Calculated properties

Q: What does PBE0-D3(BJ)//ωB97X-D3(BJ) give for the formation of the HCS⁺/H⁻ ion pair in electron collisions with free H2CS molecules (remark: not checked against measurements)?
A: The thermochemical threshold energy at 0 K is 11.04 eV.

Q: What does PBE0-D3(BJ)//ωB97X-D3(BJ) give for electron-attachment-induced SiH3 loss from gas-phase TeH(SiH3) giving TeH⁻ (remark: not checked against measurements)?
A: The thermochemical threshold energy at 0 K is 0.64 eV.

Task: estimate the ωB97M-V//ωB97X-D3(BJ) result for the gas-phase dissociative ionization e⁻ + Ni(CO)3(SMe2) → Ni(CO)2(SMe2) + CO⁺ + 2 e⁻ (remark: not checked against measurements).
Answer: thermochemical threshold energy at 0 K 15.16 eV

Q: What does ωB97M-V//ωB97X-D3(BJ) give for the gas-phase dissociative electron attachment e⁻ + InO2 → InO + O⁻ (remark: not checked against measurements)?
A: The thermochemical threshold energy at 0 K is 0.77 eV.

Q: What does B2GP-PLYP-D3(BJ)//ωB97X-D3(BJ) give for the reaction Mo(C2H4)(g) + e⁻ → Mo⁻(g) + C2H4(g) (remark: not checked against measurements)?
A: The thermochemical threshold energy at 0 K is 0.31 eV.

Q: What does r2SCAN-D4//ωB97X-D3(BJ) give for the gas-phase dissociative ionization e⁻ + GaCl3(NH3) → GaCl2(NH3) + Cl⁺ + 2 e⁻ (remark: not checked against measurements)?
A: The thermochemical threshold energy at 0 K is 17.44 eV.

Q: What does CCSD(T)//ωB97X-D3(BJ) give for the gas-phase DEA reaction MoClBr2 + e⁻ → MoBr2⁻ + Cl (remark: not checked against measurements)?
A: The thermochemical threshold energy at 0 K is 1.21 eV.

Task: estimate the PBE0-D3(BJ)//ωB97X-D3(BJ) result for gas-phase dissociative attachment (e + NH2I → H + NHI⁻, anion made up of weakly associated fragments) (remark: not checked against measurements; a ground state's spin is unsure).
Answer: thermochemical threshold energy at 0 K 2.32 eV

Q: What does r2SCAN-D4//ωB97X-D3(BJ) give for the gas-phase dissociative electron attachment e⁻ + Pd(allyl)2 → Pd(allyl) + allyl⁻ (remark: not checked against measurements)?
A: The thermochemical threshold energy at 0 K is 2.66 eV.

Q: What does r2SCAN-D4//ωB97X-D3(BJ) give for the gas-phase DEA reaction GeClBr + e⁻ → GeCl⁻ + Br (remark: not checked against measurements)?
A: The thermochemical threshold energy at 0 K is 2.16 eV.

Q: What does B2GP-PLYP-D3(BJ)//ωB97X-D3(BJ) give for the gas-phase dissociative electron attachment e⁻ + Hdmamp → dmamp + H⁻ (parent molecule: 1-dimethylamino-2-methyl-2-propanol, dmamp: 1-dimethylamino-2-methyl-2-propoxyl radical) (remark: not checked against measurements)?
A: The thermochemical threshold energy at 0 K is 3.97 eV.

Task: estimate the ωB97M-V//ωB97X-D3(BJ) result for the RuH(CO)2⁺ + H + 2e⁻ channel in electron ionization of gaseous RuH2(CO)2 (remark: not checked against measurements).
Answer: thermochemical threshold energy at 0 K 10.24 eV

Q: What does r2SCAN-D4//ωB97X-D3(BJ) give for the gas-phase DEA reaction ZrClBr3 + e⁻ → ZrBr3⁻ + Cl (remark: not checked against measurements; a ground state's spin is unsure)?
A: The thermochemical threshold energy at 0 K is 3.45 eV.

Task: estimate the r2SCAN-D4//ωB97X-D3(BJ) result for the WClBr3⁺ + Cl + 2e⁻ channel in electron ionization of gaseous WCl2Br3 (remark: not checked against measurements).
Answer: thermochemical threshold energy at 0 K 10.56 eV

Q: What does PBE0-D3(BJ)//ωB97X-D3(BJ) give for the gas-phase DEA reaction TiHCl3 + e⁻ → TiHCl2⁻ + Cl (remark: not checked against measurements)?
A: The thermochemical threshold energy at 0 K is 2.31 eV.

Q: What does ωB97M-V//ωB97X-D3(BJ) give for the gas-phase dissociative electron attachment e⁻ + VOCl2 → VCl2 + O⁻ (remark: not checked against measurements; unsure, as CCSD(T) disagrees)?
A: The thermochemical threshold energy at 0 K is 4.00 eV.